At the r2SCAN+rVV10 level, the reaction Hf-O + CH3OH → Hf-OCH3 + H-O of one molecule with one Hf-O bond in HfO<sub>2</sub> (amorphous) (at a typical 2.2 Å bond making Hf–O–Hf angles of 103° and 144°, target Hf bonded to 8 O, leaving O to 3 Hf) (remark: barely checked against measurements; a learned potential made the glass; other bonds change too; probably about 0.2 eV too low, to judge by coupled cluster on molecules; the search is unsure in glasses with a metal; includes the molecule's move from another atom, where it may react more easily; the attacked bond doesn't fully break) shows an activation energy relative to the molecule's lowest-energy state next to the bond of 2.06 eV.

At the r2SCAN+rVV10 level, the reaction Ru(C6H6)(chd) → C12H13Ru* + H* (by C-H scission; Ru(C6H6)(chd) = (benzene)(1,3-cyclohexadiene)ruthenium) on bare Ru(0001) surface (1.01 nm² supercell) (remark: this method missed its lab check on barriers; crowded by its periodic images; the adsorbed molecule has a nearly broken bond) shows a surface reaction barrier starting from the adsorbed state of 0.90 eV.

According to HSE06-D3(BJ)//r2SCAN+rVV10, the reaction C6H5O* + H* → phenol at a full inhibitor layer of phenol (bound by phenol + OH* → C6H5O* + H2O; 3.6 per nm²) on amorphous Al<sub>2</sub>O<sub>3</sub> with 7.2×10¹⁴ OH/cm² (1.11 nm² supercell) (remark: r2SCAN+rVV10 missed its lab check on layers' densities and losses; one patch of a glass that a learned potential made; the slab has a lower form) has a barrier height of 0.59 eV, an E<sub>rxn</sub>, adsorbed final state of 0.39 eV, a reaction energy to the separated products of 1.29 eV and a desorption energy E<sub>des</sub> of the gas-phase product of 0.90 eV.

At the r2SCAN+rVV10 level, the reaction Ru(chd)(CO)3 → Ru(chd)(CO)2* + CO (Ru(chd)(CO)3 = tricarbonyl(1,3-cyclohexadiene)ruthenium) on Si(100)-(2×1):H with one H per dimer atom (1.18 nm² supercell) (remark: this method missed its lab check on barriers) shows a surface reaction barrier starting from the adsorbed state of 1.52 eV and a transition-state energy relative to the separated reactants of 1.04 eV.

At the ωB97M-V//r2SCAN+rVV10 level, the reaction OH* + phenol → OPh* + H2O on amorphous SiO<sub>2</sub> with 4.1×10¹⁴ OH/cm² (1.45 nm² supercell) (remark: r2SCAN+rVV10 missed its lab check on barriers; one patch of a glass that a learned potential made; the adsorbed and transition states count from slightly different forms of the surface; the slab has a lower form) shows a surface reaction barrier starting from the adsorbed state of 1.58 eV.

According to r2SCAN+rVV10, the reaction Mo(CO)6 → Mo(CO)5* + CO on H/Si<sub>0.5</sub>Ge<sub>0.5</sub>(100)-(2×1) (two H per dimer, one on each atom) (1.22 nm² supercell) (remark: this method missed its lab check on barriers; one random arrangement of the alloy) has a surface reaction barrier starting from the adsorbed state of 1.38 eV and a transition-state energy relative to the separated reactants of 0.95 eV.

At the rev-vdW-DF2//r2SCAN+rVV10 level, the ligand transfer O* + SF4 → O-SF3* + F*, which hands F to a top Mg atom (originally bonded to 5 O) on clean MgO(100) surface (1.41 nm² surface cell) (remark: not checked against measurements) shows an E(TS) − E(adsorbed state) of 0.62 eV, a transition-state energy relative to the separated reactants of -0.60 eV and a barrier height for the reverse reaction of 0.12 eV.

According to HSE06-D3(BJ)//r2SCAN+rVV10, the etch step (*N)2(*NH)Si(SH) + HF(g) → (*N)2SiF(SH) + *NH2 (HF breaking the Si-N back bond (to *NH)) on β-Si<sub>3</sub>N<sub>4</sub>(0001) with a mixed termination of 6.0 NH<sub>2</sub> nm⁻² and 6.0 NH nm⁻² (1.50 nm² surface cell) (remark: r2SCAN+rVV10 missed its lab check on barriers) has an E<sub>act</sub> (adsorbed reactants → TS) of 2.18 eV, a transition-state energy relative to the separated reactants of 1.50 eV and an activation energy E<sub>a</sub> of the reverse reaction from an intermediate of 0.90 eV.

According to r2SCAN+rVV10, the reaction Sb (adatom) + Ge (top layer) → Sb (top layer) + Ge (adatom) (an adatom's exchange into the top layer) on clean Ge(001)-2×1 (2.56 nm² cell) (remark: not checked against measurements) has a forward activation energy of 0.84 eV and a reverse activation barrier E<sub>a</sub>(rev) of 1.11 eV.

According to RPBE//r2SCAN+rVV10, the ligand transfer O* + SiF4 → O-SiF3* + F*, which hands F to a top Mo atom (originally bonded to 6 O) on clean α-MoO<sub>3</sub>(010) (1.29 nm² surface cell) (remark: not checked against measurements; a lower path may exist; the slab may be too thin) has an E(TS) − E(adsorbed state) of 1.65 eV, a transition-state energy relative to the separated reactants of 1.95 eV, a barrier height for the reverse reaction of 0.43 eV and an effective barrier, defined as the largest rise from any state to a later state of 1.95 eV.

At the HSE06-D3(BJ)//r2SCAN+rVV10 level, the etch step (*Ge)3GeH + HF(g) → (*Ge)3GeF + H2(g) (HF replacing H) on slab of Ge(111) whose top-layer atoms are each capped with one H (1.25 nm² surface cell) (remark: r2SCAN+rVV10 missed its lab check on barriers) shows an E<sub>act</sub> (adsorbed reactants → TS) of 1.56 eV, a transition-state energy relative to the separated reactants of 1.42 eV and an activation energy of the reverse reaction starting from the adsorbed products of 1.71 eV.

According to rev-vdW-DF2//r2SCAN+rVV10, the etch step *NbF4 + *F → NbF5(g) (the Nb is an adatom, and takes F from the terrace) on Nb(110) with 7.3 F/nm² on the terrace (1.23 nm² surface cell) (remark: not checked against measurements; a higher saddle may lie on the way) has a barrier height of 0.76 eV, an activation energy of the reverse reaction, measured from the adsorbed products of 0.08 eV and an overall barrier including desorption (largest rise from any state to a later one) of 3.08 eV.

At the RPBE//r2SCAN+rVV10 level, the reaction O-SiH2(NHtBu)* + H2O → O-SiH2(OH)* + tBuNH2 (co-reactant's ligand exchange; following O-H* + SiH2(NHtBu)2 → O-SiH2(NHtBu)* + tBuNH2; the grafted Si is bonded to one O of the surface) on amorphous InGaZnO4 with 6.9 OH per nm² (1.16 nm² cell) (remark: r2SCAN+rVV10 missed its lab check on barriers; one patch of a glass that a learned potential made) shows a barrier height referenced to the adsorbed state of 0.60 eV, a transition-state energy relative to the separated reactants of 0.44 eV, a reverse reaction barrier relative to the adsorbed product state of 0.70 eV and an overall energy barrier including desorption (largest rise from any state to a later one) of 0.60 eV.

According to rev-vdW-DF2//r2SCAN+rVV10, the reaction MoOF4 → MoF4* + O* on bare Co(0001) (0.84 nm² cell) (remark: r2SCAN+rVV10 missed its lab check on barriers; a higher saddle may lie on the way; a lower path may exist; a structure isn't fully relaxed; the adsorbed molecule has a nearly broken bond) has a surface reaction barrier starting from the adsorbed state of 0.70 eV.

At the RPBE//r2SCAN+rVV10 level, the etch step CF4(g) → CF3 (on 1 O and 1 Ti) + F (on 1 Ti) (CF4 breaking its C-F bond) on bare (110) surface of rutile TiO<sub>2</sub> (1.15 nm² surface cell) (remark: not checked against measurements; sensitive to the slab's thickness) shows an E(TS) − E(adsorbed state) of 2.43 eV, a transition-state energy relative to the separated reactants of 2.72 eV, a barrier height for the reverse reaction of 3.39 eV and an effective barrier, defined as the largest rise from any state to a later state of 2.72 eV.

According to RPBE//r2SCAN+rVV10, the reaction HfCl4 → HfCl3* + Cl* on CoSi<sub>2</sub>(111) terminating in a Si-Co-Si sandwich layer, without adsorbates (1.10 nm² supercell) (remark: r2SCAN+rVV10 missed its lab check on barriers; a higher saddle may lie on the way; an unconfirmed saddle) has a surface reaction barrier starting from the adsorbed state of -0.07 eV and a transition-state energy relative to the separated reactants of 0.49 eV.

At the r2SCAN+rVV10 level, the reaction [C5H4N]* + Ru(EtCp)(dmpd) → dmpd* + [C5H4N]Ru(EtCp)* (Ru(EtCp)(dmpd) = (2,4-dimethylpentadienyl)(ethylcyclopentadienyl)ruthenium) at a full inhibitor layer of pyridine (bound by pyridine → C5H4N* + ½ H2; 4.5 per nm²), less one molecule per cell, on bare TiN(100) (1.78 nm² cell) (remark: not checked against measurements; a structure isn't fully relaxed; from a constrained structure, not a true saddle; its electronic state is in doubt) shows a surface reaction barrier starting from the adsorbed state of 6.89 eV.

At the optB88-vdW//r2SCAN+rVV10 level, the reaction C6H9* + H2 → hexyne + H* at a full inhibitor layer of 3-hexyne (bound by hexyne → C6H9* + ½ H2; 2.7 per nm²) on bare Cu(111) surface (1.48 nm² supercell) (remark: r2SCAN+rVV10 missed its lab check on layers' densities and losses; a higher saddle may lie on the way) shows a surface reaction barrier starting from the adsorbed state of 0.91 eV and a transition-state energy relative to the separated reactants of 0.83 eV.

According to HSE06-D3(BJ)//r2SCAN+rVV10, the reaction Ga (second layer) + Si (top layer) → Ga (top layer) + Si (second layer) (direct exchange between the top two layers; the two bonded atoms swap places directly, with no adatom or vacancy to help) on bare Si(001)-(2×1) surface, biaxial strain +3.0% (2.51 nm² surface cell) (remark: not checked against measurements; a bare dimer is flat rather than buckled in some state; a structure isn't fully relaxed; its electronic state is in doubt; on this stretched face a flat dimer may be lower; other bonds change too) has a forward activation energy of 1.79 eV and a reverse activation barrier E<sub>a</sub>(rev) of 2.31 eV.

According to rev-vdW-DF2//r2SCAN+rVV10, the ligand transfer F* + SiHCl(CH3)2 → Cl* + SiHF(CH3)2, which hands Cl to a top In atom (originally bonded to 6 F) on InF3(01-12) (1.17 nm² cell) (remark: r2SCAN+rVV10 missed its lab check on barriers) has an E(TS) − E(adsorbed state) of 0.21 eV, a transition-state energy relative to the separated reactants of -0.21 eV, an activation energy of the reverse reaction, measured from the adsorbed products of 0.88 eV and an overall barrier including desorption (largest rise from any state to a later one) of 0.38 eV.

According to rev-vdW-DF2//r2SCAN+rVV10, the ligand transfer F* + BCl3 → Cl* + BFCl2, which hands Cl to a top Ga atom (originally bonded to 5 F) on GaF3(01-12) at its fivefold site (2.01 nm² cell) (remark: r2SCAN+rVV10 missed its lab check on barriers; a lower path may exist; the saddle may be that of another motion) has an E(TS) − E(adsorbed state) of 0.13 eV, a transition-state energy relative to the separated reactants of -0.72 eV and an activation energy of the reverse reaction, measured from the adsorbed products of 0.06 eV.

At the rev-vdW-DF2//r2SCAN+rVV10 level, the reaction N (adatom) + As (top layer) → N (top layer) + As (adatom) (an adatom's exchange into the top layer) on clean (110) surface of AlAs (1.36 nm² surface cell) (remark: not checked against measurements; a lower path may exist) shows a forward activation energy of 0.22 eV and a reverse activation barrier E<sub>a</sub>(rev) of 1.38 eV.

At the PBE0-D3(BJ) on r2SCAN+rVV10 geometries level, the reaction P=O + NH3 → P(NH2)-OH of one molecule with one P=O bond in Si<sub>28</sub>B<sub>6</sub>P<sub>4</sub>O<sub>75</sub> model of BPSG with three B and two P for every 14 Si (bond with min. E<sub>TS</sub> among those tested) (remark: barely checked against measurements; the glass is a bond-switching model; probably about 0.2 eV too low, to judge by coupled cluster on molecules) shows an activation energy relative to the molecule's lowest-energy state next to the bond of 1.48 eV.

According to r2SCAN+rVV10, the reaction Si-O + H2O → Si-OH + H-O of one molecule with one Si-O bond in MgSiO<sub>3</sub> (amorphous) (at a typical Si–O–Si linkage of 122°, breaking bond 1.62 Å, target Si bonded to 4 O, leaving O to 2 Si) (remark: barely checked against measurements; a learned potential made the glass; other bonds change too; probably about 0.2 eV too low, to judge by coupled cluster on molecules; the search is unsure in glasses with a metal; the highest of 2 saddles; includes the molecule's move from another atom, where it may react more easily; the attacked bond doesn't fully break) has an activation energy relative to the molecule's lowest-energy state next to the bond of 1.69 eV.